Al3CoW2 [R-3m], +3% biaxial strain in the (0001) plane, other dimensions held
functional: DFT-r2SCAN
mean nearest-neighbour (NN) spacing: 2.491 angstrom
shortest W–neighbor distance in the first coordination shell: 2.671 angstrom
first-shell W bond distance (max.): 3.162 angstrom

Ba2VO3 [C2/m], on the lattice of Sr2VO3
functional: DFT-PBEsol
mean nearest-neighbour (NN) spacing: 2.328 angstrom
average distance from the Ba site to its 6 nearest neighbors: 2.552 angstrom